Calculated properties

1. Y₄SnPTe₂ in No. 74, ordered C2/m structure with 62% unlike-atom pairs: GGA-PBEsol energy of formation -1.29 eV/atom
2. Sc₃IrO₆ in No. 148: GGA-PBEsol energy of formation -2.86 eV/atom
3. CaY₃In₈ in No. 160: PET-OMAD-S (machine-learned potential) energy of formation -0.42 eV/atom
4. BaPbHgO2Cl2 in Cm: GGA-PBEsol energy of formation -1.60 eV/atom
5. TaPd₇ in No. 225: HSE06 (remark: doubtful: it includes the strain energy of another functional's geometry) energy of formation -0.35 eV/atom
6. ScPt₂Ga in No. 63: GGA-PBEsol energy of formation -1.03 eV/atom
7. ScMo2AlIn3 in Cmmm, Cmmm order with 50% unlike pairs: GGA-PBEsol energy of formation -0.05 eV/atom
8. CaGa2Se2Te2 in Cccm: PET-OMAD-S (machine-learned potential) energy of formation -0.82 eV/atom
9. HfTiPtS₆ in No. 156: rev-vdW-DF2 energy of formation -1.21 eV/atom
10. SrHgAs in No. 187: r²SCAN energy of formation -0.68 eV/atom
11. KHgCl₃ in No. 221: HSE06 energy of formation -1.21 eV/atom; vs observed: KHgCl3 (phase not stated): formation enthalpy -671.1 kJ/mol
12. Fr₂CuCl₅ in No. 123: mBEEF energy of formation -1.38 eV/atom
13. YHf₄Mn₅ in No. 123: r²SCAN energy of formation -0.02 eV/atom
14. ZrMnGaC in No. 187: TM (remark: doubtful: it includes the strain energy of another functional's geometry) energy of formation -0.42 eV/atom
15. MgB₂SiN₄ in No. 121: RPA@r2SCAN energy of formation -0.86 eV/atom
16. Y₂Pt₃PdSn₂ in No. 156: PET-OMAD-S (machine-learned potential) energy of formation -1.00 eV/atom
17. MgNSe₃ in No. 148: rev-vdW-DF2 energy of formation -0.07 eV/atom
18. CdS₂O₇ in No. 2: AM05 (remark: doubtful: it includes the strain energy of another functional's geometry) energy of formation -1.20 eV/atom
19. ordered Sr₀.₅Ca₀.₅IrO₃ in No. 12: GGA-PBEsol (remark: doubtful) energy of formation -1.75 eV/atom
20. Nb₂Ru in No. 139: r²SCAN energy of formation -0.23 eV/atom
21. Mn2SeTe in P3m1: r2SCAN+rVV10 (remark: not the ground state) energy of formation -0.67 eV/atom
22. AuAg₂Sn₂ in No. 51: LDA energy of formation 0.02 eV/atom
23. CoNi₃PtGe in No. 156: r²SCAN (remark: doubtful: it includes the strain energy of another functional's geometry) energy of formation -0.05 eV/atom
24. TaVGe in No. 74: r2SCAN+SOC energy of formation -0.28 eV/atom
25. PbSnTe2 in Pmmm: r²SCAN energy of formation -0.38 eV/atom
26. Na₅BiO₅ in No. 12: r²SCAN energy of formation -1.55 eV/atom
27. BaEu₄Y₄ in No. 139: r²SCAN energy of formation 0.12 eV/atom
28. Pd₃Al in No. 139: PET-OMAD-S (machine-learned potential) energy of formation -0.64 eV/atom
29. FeCoRuGe in No. 156, ordered P3m1 structure with 33% unlike-atom pairs: LDA (remark: doubtful: it includes the strain energy of another functional's geometry) energy of formation -0.08 eV/atom
30. PtPdSi in P4/nmm: vdW-DF3-opt1 (remark: doubtful: it includes the strain energy of another functional's geometry) energy of formation -0.63 eV/atom
31. CsPbBr₃ in No. 167: r2SCAN-L energy of formation -1.56 eV/atom
32. LaIn₂O₄ in No. 63: vdW-DF-cx (remark: doubtful: it includes the strain energy of another functional's geometry) energy of formation -2.17 eV/atom